Computed values

At the r2SCAN level, YAsS (P4/nmm, No. 129) shows a 4d-projected electron count per Y site in the occupied bands of 1.9, a 4s-projected electron count per As site in the occupied bands of 1.7, a mean energy of the filled arsenic 4s states measured from the Fermi level of -10.67 eV, a 4p-projected electron count per As site in the occupied bands of 3.4, a 3p-projected electron count per S site in the occupied bands of 4.7 and a mean energy of the filled sulfur 3p states measured from the Fermi level of -3.08 eV.
At the r2SCAN level, ZrNi₄Rh (F4̄3m, No. 216) shows a 4d-projected electron count per Zr site in the occupied bands of 3.1, a mean energy of the filled zirconium 4d states measured from the Fermi level of -2.69 eV, a 3d-projected electron count per Ni site in the occupied bands of 8.8, a mean energy of the filled nickel 3d states measured from the Fermi level of -2.04 eV, a 4d-projected electron count per Rh site in the occupied bands of 8.4 and a mean energy of the filled rhodium 4d states measured from the Fermi level of -2.36 eV.
According to r2SCAN, SbO₂(OH) (Fdd2, No. 43) has a 5s-projected electron count per Sb site in the occupied bands of 0.7, a DOS-weighted average of E − E_VBM over occupied Sb 5s states of -8.56 eV, a 5p-projected electron count per Sb site in the occupied bands of 1.1, a DOS-weighted average of E − E_VBM over occupied Sb 5p states of -5.04 eV, a 2p-projected electron count per O site in the occupied bands of 5.1 and a DOS-weighted average of E − E_VBM over occupied O 2p states of -2.65 eV.
At the r2SCAN+rVV10 level, Ra₃PoSe₂ (P3̄m1, No. 164) shows a 6p-projected electron count per Po site in the occupied bands of 5.4, a DOS-weighted average of E − E_VBM over occupied Po 6p states of -0.71 eV, a 4p-projected electron count per Se site in the occupied bands of 5.5 and a DOS-weighted average of E − E_VBM over occupied Se 4p states of -1.36 eV.
According to r2SCAN, HfNiCu (Cmmm, No. 65) has a 5d-projected electron count per Hf site in the occupied bands of 3.3, a mean energy of the filled hafnium 5d states measured from the Fermi level of -2.72 eV, a 3d-projected electron count per Ni site in the occupied bands of 8.8, a mean energy of the filled nickel 3d states measured from the Fermi level of -1.86 eV, a 3d-projected electron count per Cu site in the occupied bands of 9.6 and a mean energy of the filled copper 3d states measured from the Fermi level of -3.67 eV.
According to r2SCAN, La2Ag4InSn3 (P-4m2) has a 5s-projected electron count per In site in the occupied bands of 1.3, a mean energy of the filled indium 5s states measured from the Fermi level of -5.66 eV, a 5p-projected electron count per In site in the occupied bands of 2.3, a mean energy of the filled indium 5p states measured from the Fermi level of -2.95 eV, a 5s-projected electron count per Sn site in the occupied bands of 1.4 and a mean energy of the filled tin 5s states measured from the Fermi level of -7.61 eV.
According to r2SCAN, Gd₃Au₇Sn₃ (P6₃/m, No. 176) has a 5s-projected electron count per Sn site in the occupied bands of 1.5, a mean energy of the filled tin 5s states measured from the Fermi level of -7.58 eV, a 5p-projected electron count per Sn site in the occupied bands of 3.0 and a mean energy of the filled tin 5p states measured from the Fermi level of -3.15 eV.
According to r2SCAN+rVV10, Ba₆IrS₂Br₃ (C2/m, No. 12) has a 5p-projected electron count per Ba site in the occupied bands of 5.9, a mean energy of the filled barium 5p states measured from the Fermi level of -14.70 eV, a 5d-projected electron count per Ir site in the occupied bands of 8.8, a mean energy of the filled iridium 5d states measured from the Fermi level of -2.35 eV, a 3p-projected electron count per S site in the occupied bands of 5.4 and a mean energy of the filled sulfur 3p states measured from the Fermi level of -4.05 eV.
At the r2SCAN level, Fe₂CoP (I4̄, No. 82) shows a 3d-projected electron count per Fe site in the occupied bands of 6.8, a mean energy of the filled iron 3d states measured from the Fermi level of -2.95 eV, a 3d-projected electron count per Co site in the occupied bands of 7.9, a mean energy of the filled cobalt 3d states measured from the Fermi level of -2.58 eV, a 3p-projected electron count per P site in the occupied bands of 3.9 and a mean energy of the filled phosphorus 3p states measured from the Fermi level of -6.01 eV.
At the r2SCAN level, ZrSe (P6₃/mmc, No. 194) shows a 4d-projected electron count per Zr site in the occupied bands of 3.2, a mean energy of the filled zirconium 4d states measured from the Fermi level of -2.88 eV, a 4p-projected electron count per Se site in the occupied bands of 4.4 and a mean energy of the filled selenium 4p states measured from the Fermi level of -5.10 eV.
According to r2SCAN+rVV10, RbRe2O4F7 (P2/c) has a 2p-projected electron count per F site in the occupied bands of 5.5 and a DOS-weighted average of E − E_VBM over occupied F 2p states of -2.60 eV.
At the r2SCAN level, GaSnIrS₂ (Cm, No. 8) shows a 4s-projected electron count per Ga site in the occupied bands of 1.2, a DOS-weighted average of E − E_VBM over occupied Ga 4s states of -6.06 eV, a 4p-projected electron count per Ga site in the occupied bands of 1.7, a 5s-projected electron count per Sn site in the occupied bands of 1.4, a DOS-weighted average of E − E_VBM over occupied Sn 5s states of -7.12 eV and a 5p-projected electron count per Sn site in the occupied bands of 2.2.